Computed values

formula; symmetry; case; functional; remark; result
tetragonal ordered SrTa0.5Nb0.5O3; No. 123; neutral niobium-on-strontium antisite defect (Nb_Sr), 40-atom cell, from the pure elements; HSE06; doubtful: it includes the strain energy of another functional's geometry; ΔEf 4.61 eV
tetragonal FeNbSi2Y2; No. 115; -; r²SCAN; doubtful; average DOS within approximately ±0.4 eV of the Fermi level 0.637 states/eV per atom
orthorhombic AsCo2LaN; No. 63; -; PBEsol; -; magnetic moment per atom 0.29 μB/atom
triclinic I4Sr; No. 2; neutral missing iodine atom (v_I) (next to 2 I and 1 Sr), 30-atom cell; r²SCAN; doubtful: the moment doesn't fit the electron count, so bands are partly filled on this k-mesh; "theoretical widest band gap in the vicinity of the Fermi level 1.877 eV; theoretical highest occupied to lowest unoccupied eigenvalue gap 0.000 eV"
monoclinic LaS6Y3; No. 11; -; SG4; doubtful: it includes the strain energy of another functional's geometry; E_form -2.11 eV per atom
tetragonal PdTa5W4; No. 123; (110) surface plane, 9.1 Å film; PBEsol; -; theoretical Eg 0.00 eV
InGaAl2N4; Amm2; neutral Ga vacancy, 32-atom cell, from the pure elements; SCAN+rVV10; doubtful: it includes the strain energy of another functional's geometry; ΔEf 6.72 eV
monoclinic NbO5Ta; No. 5; neutral missing niobium atom (v_Nb), 28-atom cell; GW (G0W0 from r2SCAN); -; "theoretical widest band gap in the vicinity of the Fermi level 3.717 eV; theoretical highest occupied to lowest unoccupied eigenvalue gap 3.717 eV"